First-principles data

amorphous In-Ga-Zn oxide (In:Ga:Zn = 2:1:1), O atom (bonded to 3 In at 2.01 to 2.19 Å), defect-free, quenched sample 7
functional: HSE06 on r2SCAN geometries
remark: such values missed their lab check; a learned potential made the glass
electric quadrupole coupling constant C_Q of the O-17 nucleus: 5.51 MHz

amorphous Si₃N₄ with 4.3 NH₂ and 4.3 NH per 100 Å² of surface, reaction [C5H7O2]* + WCl5 → Cl* + [C5H7O2]WCl4 at a full inhibitor layer of acetylacetone (enol) (bound by Hacac + NH2* → C5H7O2* + NH3; 3.4 per nm²), 1.16 nm² surface unit cell
functional: r2SCAN+rVV10
remark: not checked against measurements; a higher saddle may lie on the way; from a constrained structure, not a true saddle; its edge-sharing tetrahedra may be unusually reactive; one patch of a glass that a learned potential made; the slab has a lower form
transition-state energy relative to the separated reactants: 2.51 eV
reaction barrier from the adsorbed state: 4.21 eV

clean Ru(0001) surface, reaction Ti(NMe2)4 → C8H23N4Ti* + H* (by C-H scission; Ti(NMe2)4 = tetrakis(dimethylamido)titanium) at a full inhibitor layer of aniline (bound by aniline → C6H6N* + ½ H2; 1.9 per nm²), 1.57 nm² surface unit cell, gas-phase pressure of 10 Pa
functional: transition-state theory on optB88-vdW//r2SCAN+rVV10
remark: not checked against measurements; assumes that the H is carried off; with estimated vibrations
log10 of the net rate per site in s⁻¹ at 150 °C, for this reaction in the absence of competing ones: -2.1
log10 of the net rate per site in s⁻¹ at 250 °C, for this reaction in the absence of competing ones: -3.1
log10 of the net rate per site in s⁻¹ at 350 °C, for this reaction in the absence of competing ones: -3.6

Si-terminated CoSi₂(111) with an adsorbed Cl atom
functional: rev-vdW-DF2
change in zero-point vibrational energy (ZPVE) upon adsorption: 0.03 eV
net Bader charge of the adsorbate: -0.63 e
adsorbate-induced work function change, one adsorbate per 1.12 nm²: -0.04 eV
top harmonic vibrational frequency of the adsorbed species: 253 1/cm

a-InGaZnO (In:Ga:Zn = 1:3:2), Ga atom (bonded to 4 O; 3.05 Å from the defect) at interstitial H (charge -1; as a hydroxyl; nearest metals Ga at 2.4 Å, In at 2.7 Å, In at 2.8 Å, Ga at 3.1 Å and Zn at 3.4 Å)
functional: r²SCAN
remark: such values missed their lab check; a learned potential made the glass; metals trap two of the electrons, and in HSE06 such forms are almost never as stable as charge +1
⁷¹Ga C_Q: 10.7 MHz
quadrupolar asymmetry: 0.45

amorphous Al2O3 with 7.2 OH per nm², reaction O-[C5H15N2Si]* + MoO2Cl2 → O-MoO2Cl* + [C5H15N2Si]Cl at a full inhibitor layer of tris(dimethylamino)(methyl)silane (bound by SiMe(NMe2)3 + H* → SiC5H15N2* + C2H7N; 1.8 per nm²), less one molecule per cell,, 1.11 nm² cell
functional: HSE06-D3(BJ)//r2SCAN+rVV10
remark: not checked against measurements; one patch of a glass that a learned potential made; the slab has a lower form
adsorbed-product state energy with respect to the isolated reactants: -0.63 eV
net reaction energy with reactants and products at infinite separation: 0.24 eV

4H-SiC, copper interstitial defect, polytype 4H, defect charge +1, excl. free-carrier scattering, directional avg.
functional: HSE06 (partly with r2SCAN force constants) + T-matrix and Boltzmann transport
remark: the same calculation in r2SCAN missed its lab check on dopants that give free carriers; the defect's scattering is probably a little low; rough, as it's largely extrapolated to long waves; from a small supercell, whose images affect the defect strongly
phononic thermal conductivity at room temperature with 1 × 10²¹ defects per cubic centimetre: 72.0 W/m-K

tetragonal niobium antimonide (Nb₅Sb₄) [#87], r2SCAN lattice parameters and atomic positions
functional: r²SCAN
a-axis ρ₀λ figure of merit in the constant-mean-free-path approximation: 28.0 ×10⁻¹⁶ Ω m²
ρλ along the c axis at constant λ: 20.3 ×10⁻¹⁶ Ω m²
ρ·λ (constant-MFP model, with ρ taken as 3/Tr σ): 24.8 ×10⁻¹⁶ Ω m²

electron attachment to an isolated ZnH(SH) molecule with dissociation into neutral ZnH and the SH⁻ anion
functional: ωB97M-V//ωB97X-D3(BJ)
remark: not checked against measurements
thermodynamic threshold energy at 0 K: 1.41 eV

inward diffusion of H at the Pd(100) surface, 1.6 H atoms/nm², from its most stable site up to 2.15 Å deep to that 2.15 to 4.3 Å deep, no tunneling
functional: BEEF-vdW + harmonic transition-state theory on rescaled rev-vdW-DF2 geometries and vibrations
decimal logarithm of the rate constant k in reciprocal seconds at 200 °C: 11.0
decimal logarithm of the rate constant k in reciprocal seconds at 300 °C: 11.3
decimal logarithm of the rate constant k in reciprocal seconds at 400 °C: 11.6

non-crystalline MgSiO₃, reaction Si-O + HF → Si-F + H-O of one molecule with one Si-O bond, one reaction site chosen for a low transition state: 1.64 Å bond, attacked Si 4-fold coordinated by O, leaving O linked to 1 Si and 2 Mg, making angles of 125° and 141° with the bond
functional: r2SCAN+rVV10
remark: a learned potential made the glass; other bonds change too; the molecule splits at another bond first
ΔZPE of reaction (vs. free molecule + bare glass): 0.11 eV

a regular Si-Si bond near the interface of SiO2 on Si(001), 0.2 Å into the amorphous SiO2 from interface 2, total charge 0, reaction: Si-Si + HF → Si-F + H-Si
functional: HSE06
remark: one path at one site in one model; not checked against measurements
ΔE = E_final − E_initial: -1.16 eV

the reactant complex of the gas-phase abstraction AlCl3 + H → AlCl2 + HCl, doublet
functional: ωB97X-D3(BJ)
r(Al–Cl) of the scissile bond: 2.08 Å
Al-Cl Mayer bond order (bond broken by the reaction): 1.25
r_H–Cl (bond formed during the reaction): 2.98 Å
Mayer bond order for the hydrogen–chlorine bond established in the course of the reaction: 0.00

gaseous SbI2, name: antimony diiodide
functional: ωB97X-D3(BJ)
central atom–ligand distance d(Sb–I): 2.652 Å
iodine–antimony–iodine angle: 99 deg

Al self-diffusion along the Σ11 (332)[1-10] symmetric tilt grain boundary in fcc Al
functional: RPBE
remark: the same calculation in r2SCAN missed its lab check
Em^vac along [11̄0] for Al: 0.28 eV
Em^vac along [113̄] for Al: 0.55 eV
Al SIA migration energy along [11̄0]: 0.38 eV

V single atom on defective free-standing 1H-WSe₂ monolayer with one missing W atom, where the adatom comes to rest after approaching the upper face
functional: r2SCAN+rVV10
remark: this method missed its lab check
z (mid-plane of the sheet = 0): 2.42 Å

an O vacancy with added H and F near the interface of amorphous Al2O3 on amorphous InGaZnO4, 0.7 Å into the amorphous InGaZnO4 from interface 2
functional: r²SCAN
remark: one site in one model; a lower structure may be missing; an unsure charge correction; not checked against measurements
passivation reaction energy (negative if exothermic) exchanging atoms with H₂ molecules and F₂ molecules, Fermi level at mid-gap of amorphous InGaZnO₄: -6.04 eV
passivation reaction energy (negative if exothermic) from HF (Fermi level at mid-gap of amorphous InGaZnO4): -3.22 eV

a-InGaZnO (In:Ga:Zn = 2:2:1), Zn atom (bonded to 4 O; 3.38 Å from the defect) at interstitial H (charge +1; as a hydroxyl; nearest metals Ga at 2.4 Å, In at 2.6 Å, In at 2.7 Å, In at 3.0 Å and Ga at 3.3 Å)
functional: r²SCAN
remark: not checked against measurements; a learned potential made the glass; includes a lasting rearrangement of the glass; without the cell's charged background, about 0.2 eV higher per unit of positive charge; with the core hole its sign may differ
initial-state Zn 1s core-level binding energy shift relative to the Zn average in the defect-free film: -0.04 eV
initial-state chemical shift of the Zn 1s XPS binding energy from the same atom's defect-free value: 0.13 eV

gas-phase dissociative ionization e⁻ + SiH(NMe2) → Si(NMe2) + H⁺ + 2 e⁻
functional: r2SCAN-D4//ωB97X-D3(BJ)
remark: not checked against measurements
thermodynamic threshold energy at 0 K: 16.67 eV

c-Si, erbium at a substitutional site, 1E20 defects/cm3 of charge -1, Er relaxes away from the ideal site, phonon scattering by carriers not included
functional: r2SCAN + T-matrix and Boltzmann transport
remark: this method missed its lab check on dopants that give free carriers; rough, as an atom is too loosely held to be harmonic
defect contribution to the mean phonon scattering rate at 1 THz: 980 ns⁻¹
defect contribution to the mean phonon scattering rate at 1.5 THz: 14 ns⁻¹
defect contribution to the mean phonon scattering rate at 2 THz: 270 ns⁻¹
defect contribution to the mean phonon scattering rate at 3 THz: 100 ns⁻¹
defect contribution to the mean phonon scattering rate at 4 THz: 200 ns⁻¹
defect contribution to the mean phonon scattering rate at 6 THz: 170 ns⁻¹

Mo(110) (clean) vs. a-SiO₂ (4.1 OH nm⁻²), initial uptake of Mo(CO)6 after the inhibitor (dimethylamino)trimethylsilane (100 Pa; a full layer wherever it stays), under 10 Pa of precursor
functional: transition-state theory on r2SCAN+rVV10 (no better than guessing on published processes)
remark: this method missed its lab check on sticking probabilities; first steps on ideal surfaces, not a film's selectivity; one patch of a glass that a learned potential made; the slab has a lower form; this approach missed its lab check on selectivity; uptake on Mo(110) is rough; uptake on SiO2 is rough
log10 uptake rate on Mo(110) minus log10 uptake rate on SiO₂ at 150 °C: 15.2
log10 uptake rate on Mo(110) minus log10 uptake rate on SiO₂ at 250 °C: 12.0

gas-phase reaction SiF3(OSiH3) → SiF3 + OSiH3
functional: a collision-limit estimate on ωB97M(2)//PBE0-D3(BJ)
remark: not checked against measurements
maximum possible log10 k∞ at 200 °C, k∞ in s⁻¹: -48.0
maximum possible log10 k∞ at 300 °C, k∞ in s⁻¹: -36.4
maximum possible log10 k∞ at 400 °C, k∞ in s⁻¹: -28.3

dissociative electron capture by gaseous GaH(OH)₂ to give Ga(OH)₂ + H⁻
functional: CCSD(T)//ωB97X-D3(BJ)
remark: not checked against measurements
thermodynamic threshold energy at 0 K: 2.71 eV

layered hexagonal phase of GaN with an yttrium cation fraction of 16.7%, constrained to stay flat, lattice-matched in plane to wurtzite (0001), biaxially strained by +1%, one SQS supercell (Ga₄₀Y₈N₄₈)
functional: r2SCAN+rVV10
average Bader charge of Ga: 1.66 e
average Bader charge of Y: 1.99 e
average Bader charge of N: -1.72 e

the reaction CH3C(CH2)(CH3)N* → CH3C(CH2)CH3* + N* on Si-terminated tetragonal MoSi2(112)
functional: optB88-vdW//rev-vdW-DF2
remark: not checked against measurements; the surface itself rearranges
reaction energy E_rxn, non-interacting separate adsorbates: 0.14 eV

conversion of [Ge(H₂O)₄]²⁺ to [GeCl(H₂O)₂]⁺ in water by uptake of one Cl⁻ ion and loss of 2 H₂O
functional: ωB97M-V/SMD//B3LYP-D4 with no outer waters
remark: this method missed its lab check; the method's mean absolute error on like measurements is 8.1 log units
base-10 logarithm of the binding constant K at 25 °C: 14.5
ΔrG⦵(25 °C): -83.0 kJ/mol

reactant complex of the gas-phase reaction CoCp(CO) + SiH3OH → CoH(OSiH3)Cp(CO), triplet; second reactant: a molecular model of a lone silanol, in its smallest model; surface modeled: silica
functional: ωB97X-D3(BJ)
S − S(separated reactants) at 298 K and 1 bar: -148.7 J/(mol K)
sum of Hirshfeld atomic charges Σq over the fragment from reactant 1: -0.13 e
total spin population on the atoms of the first reactant: 1.95

freestanding ZnO thin film with (101̄0) orientation and 4 cation layers derived from the wurtzite structure (P63mc), clean surface
functional: LDA on r2SCAN+rVV10 geometries
remark: not checked against measurements
surface energy γ (mean of both faces): 1.13 J/m2
excess energy over wurtzite bulk (P63mc): 296.1 meV per cation
magnitude of the vacuum-level step across the film: 0.01 eV

diamond-cubic Ge, silver at a substitutional site, atoms exchanged with reservoirs of the pure elements
functional: rev-vdW-DF2 with HSE06 band edges
remark: an unsure finite-size correction; not checked against measurements
formation energy with the Fermi level at midgap: 1.64 eV
thermodynamically stable charge state at EF = E_VBM + Eg/2: -1 e

isolated slab with 6 metal-atom layers built from bulk ferroelectric Pca21 HfO₂ in the (001) orientation, c as the polar axis, H⁺ adsorbed on the negative surface and O exchanged for N on the positive surface, 1 of each per cell of area 26 Å²
functional: r2SCAN on r2SCAN+rVV10 geometries
remark: not checked against measurements
surface energy γ (mean of both faces, relative to the crystal and free NH3 and H2O at 0 K): 2.53 J/m2
relative energy (references: monoclinic P21/c bulk, free NH₃ and free H₂O, 0 K): 752.3 meV per cation
energy of the uncleaved crystal above the bulk monoclinic phase (space group P21/c): 61.7 meV per cation

amorphous In-Ga-Zn oxide (In:Ga:Zn = 3:1:2), In atom (bonded to 6 O at 2.10 to 2.37 Å), defect-free, quenched sample 2
functional: LAK on r2SCAN geometries
remark: such values missed their lab check, which had only other elements; a learned potential made the glass
indium-115 quadrupolar coupling C_Q: -251 MHz

single W adatom on free-standing pristine monolayer h-BN under 2% biaxial tensile strain
functional: RPBE on r2SCAN+rVV10 geometries
remark: not checked against measurements; the top is a crossing of two electronic states; assumes that the spin changes freely
permeation barrier across the sheet, referenced to the landing site: 3.98 eV